First-principles data

[rSCAN] Ba2TaSnO6 in P4/mmm (remark: doubtful: it includes the strain energy of another functional's geometry): formation energy from the elements = -2.84 eV/atom
[PET-OMAD-S (machine-learned potential)] TiMo2GaC2 in P6_3/mmc: formation energy from the elements = -0.53 eV/atom
[r2SCAN] NaMg2InSe2S2 in Fmm2: formation energy from the elements = -1.28 eV/atom
[WC] MnNiPtAl in F-43m: formation energy from the elements = -0.52 eV/atom
[HSE06+D3(BJ)] Zr2SSeTe2 in P3m1: formation energy from the elements = -1.37 eV/atom
[LDA] HgSiN2 in I-42d (remark: doubtful: it includes the strain energy of another functional's geometry): formation energy from the elements = -0.58 eV/atom
[PBEsol] ScNi2Al in P6_3/mmc: formation energy from the elements = -0.60 eV/atom
[r2SCAN+D3(BJ)] AuGaSiSe4 in I-4 (remark: doubtful: it includes the strain energy of another functional's geometry): formation energy from the elements = -0.43 eV/atom